Calculated properties

## trigonal Cu$_3$O$_2$Rb in P-3m1
LAK results
calculated band gap: 1.59 eV

## orthorhombic Au$_2$CuGe$_4$La$_2$Pt in C222
HSE results
calculated band gap: 0.00 eV